| crystal | space group | case | theory | remark | result |
|---|---|---|---|---|---|
| MgCa3 | P-6m2 | - | DFT-PBEsol | - | density of states within about 0.2 eV of the Fermi level 1.207 states/eV per atom; Drude plasma energy (mean over directions) 3.482 eV; Drude plasma energy (in the basal plane) 3.153 eV; Drude plasma energy (along c) 4.061 eV; resistivity times mean free path, ρλ (mean over directions) 17.11 10⁻¹⁶ Ω m²; resistivity times mean free path, ρλ (in the basal plane) 19.63 10⁻¹⁶ Ω m² |
| SnPb2SrO | P4/mmm | - | hybrid DFT (HSE06) | doubtful | density of states within about 0.2 eV of the Fermi level 0.181 states/eV per atom |
| Al4RuNbTi2 | Pmmm | - | hybrid DFT (HSE06) | - | density of states within about 0.2 eV of the Fermi level 0.452 states/eV per atom |
| Nb2Pd | I4/mcm | -0.8% biaxial strain in the (001) plane | hybrid DFT (HSE06) | - | density of states within about 0.2 eV of the Fermi level 0.858 states/eV per atom; energy relative to the unstrained cell 2.650 meV/atom; mean in-plane stress, positive in tension -3.188 GPa |
| AgPt2Pd2Sr | Imm2 | - | DFT-PBEsol | - | density of states within about 0.2 eV of the Fermi level 0.607 states/eV per atom |
| B2 CoTi | - | +1% biaxial strain in the (110) plane | DFT (LDA) | - | density of states within about 0.2 eV of the Fermi level 1.338 states/eV per atom; mean Fermi velocity 3.206 10⁵ m/s; largest spin moment on one atom 0.000 μB |
| V3Mo3Sn2 | R32 | on the lattice of V3Mo3Ge2 | HSEsol | - | density of states within about 0.2 eV of the Fermi level 0.292 states/eV per atom |
| VTl2F6 | Fm-3m | +0.8% uniaxial strain along [111] | DFT (r2SCAN) | doubtful: the cells may be in different spin or electronic states, so their differences needn't come from the stated change | density of states within about 0.2 eV of the Fermi level 0.592 states/eV per atom; largest spin moment on one atom 0.872 μB; energy relative to the unstrained cell -8.436 meV/atom |
| BaZnInSn | R3m | - | DFT (r2SCAN) | - | density of states within about 0.2 eV of the Fermi level 0.434 states/eV per atom; mean Fermi velocity 5.424 10⁵ m/s; Drude plasma energy (mean over directions) 3.500 eV; Drude plasma energy (in the basal plane) 3.682 eV; Drude plasma energy (along c) 3.103 eV; resistivity times mean free path, ρλ (mean over directions) 25.32 10⁻¹⁶ Ω m² |
| MgZr2Ir3 | P4/mmm | - | BEEF-vdW | - | density of states within about 0.2 eV of the Fermi level 0.515 states/eV per atom |
| Ga2PtV | P4/mmm | - | hybrid DFT (HSE06) | - | density of states within about 0.2 eV of the Fermi level 0.453 states/eV per atom; mean Fermi velocity 5.293 10⁵ m/s; shear modulus (Hill average) 59.93 GPa; Young's modulus (Hill average) 161.9 GPa; elastic constant C11 349.2 GPa; elastic constant C12 54.62 GPa |
| BiAgEu | P63mc | - | LDA (VWN) | - | density of states within about 0.2 eV of the Fermi level 0.896 states/eV per atom; spin polarisation near the Fermi level 95.63 %; largest spin moment on one atom 6.793 μB |
| SnCuAsSb | R3m | - | PBEsol+D3(BJ) | - | density of states within about 0.2 eV of the Fermi level 0.470 states/eV per atom; mean Fermi velocity 5.319 10⁵ m/s |
| Sc2NiZnSi2 | Pmm2 | - | hybrid DFT (HSE06) | - | density of states within about 0.2 eV of the Fermi level 0.388 states/eV per atom |
| In2SnPb | I-4m2 | -1% uniaxial strain along [010] | SOGGA | - | density of states within about 0.2 eV of the Fermi level 0.529 states/eV per atom; energy relative to the unstrained cell 0.117 meV/atom; uniaxial stress, positive in tension -0.236 GPa |
| NbTaHfC2 | Imm2 | -1% biaxial strain in the (001) plane | DFT-PBEsol | - | density of states within about 0.2 eV of the Fermi level 0.288 states/eV per atom; energy relative to the unstrained cell 4.628 meV/atom; mean in-plane stress, positive in tension -5.649 GPa |
| CdSn3Te4 | P4/mmm | - | DFT-PBEsol | - | density of states within about 0.2 eV of the Fermi level 0.207 states/eV per atom; shear modulus (Hill average) 24.89 GPa; Young's modulus (Hill average) 63.84 GPa; elastic constant C11 81.94 GPa; elastic constant C12 49.32 GPa; elastic constant C13 15.38 GPa |
| ZnRuGa | Pmmm | on the lattice of MgRuGa | DFT-PBEsol | - | density of states within about 0.2 eV of the Fermi level 0.536 states/eV per atom; mean Fermi velocity 5.283 10⁵ m/s; Drude plasma energy (mean over directions) 5.460 eV; resistivity times mean free path, ρλ (mean over directions) 11.52 10⁻¹⁶ Ω m² |
| Al4Pt2MoTi | Pmmm | - | BEEF-vdW | - | density of states within about 0.2 eV of the Fermi level 0.737 states/eV per atom |
| IrSc2Mg | Fm-3m | - | DFT (r2SCAN) | - | density of states within about 0.2 eV of the Fermi level 0.786 states/eV per atom; mean Fermi velocity 2.899 10⁵ m/s; Drude plasma energy (mean over directions) 3.429 eV; resistivity times mean free path, ρλ (mean over directions) 13.32 10⁻¹⁶ Ω m² |
| AlTi2C MAX phase | P63/mmc | - | DFT-PBEsol | - | density of states within about 0.2 eV of the Fermi level 0.341 states/eV per atom |
| CoRhP | P4/nmm | - | LDA (VWN) | - | density of states within about 0.2 eV of the Fermi level 0.790 states/eV per atom |
| MnFePt2 | I-4m2 | - | PBEsol+SOC | - | density of states within about 0.2 eV of the Fermi level 0.723 states/eV per atom; largest spin moment on one atom 3.491 μB; largest orbital moment on one atom, in size 0.077 μB |
| AgCo2La | P4/mmm | - | DFT-PBEsol | - | density of states within about 0.2 eV of the Fermi level 1.166 states/eV per atom; mean Fermi velocity 2.298 10⁵ m/s; spin polarisation near the Fermi level -80.92 %; shear modulus (Hill average) 40.90 GPa; Young's modulus (Hill average) 108.8 GPa; elastic constant C11 159.9 GPa |